crystal	symmetry	system	theory	ΔH_f [eV atom⁻¹]	measured
orthorhombic Co4Mn3SiC	Pmmm, No. 47	-	DFT-r2SCAN	-0.2	-
NaNiCoF6	Cm	-	r2SCAN+U	-2.4	-
rhombohedral Be7BAs3	R3m, No. 160	-	DFT-r2SCAN	0.0	-
cubic Co3Si	Fm-3m, No. 225	spin-restricted	DFT-r2SCAN	0.1	-
Co2WCl7	P2/c	-	r2SCAN+U	-1.1	-
rhombohedral BeMnSb	R3m, No. 160	-	DFT-r2SCAN	0.1	-
monoclinic GaCuKO3	C2/c, No. 15	-	DFT-r2SCAN	-1.4	-
La3Sn2Si	Cmcm	-	DFT-r2SCAN	-0.9	-
NaZnP	P4/nmm	-	HSEsol	-0.5	-
K2NiI6	P4/mnc	-	r2SCAN+rVV10	-0.8	-
moschelite (HgI)	I4/mmm, No. 139	-	vdW-DF3-opt2	-0.2	formation enthalpy -120.7 kJ/mol for Hg2I2 (stable yellow form, calorimetry)
quadruple perovskite Fe4Cu3SrO12	-	-	DFT-r2SCAN	-1.4	-
hexagonal TcCrBa2O6	P6_3mc, No. 186	-	r2SCAN+U	-2.6	-
ThNF	R-3m	-	DFT-r2SCAN	-3.0	-
monoclinic TaNiO4	P2_1/c, No. 14	-	r2SCAN+U	-2.2	-
OsTa2S2	I4/mmm	-	r2SCAN+rVV10	-0.6	-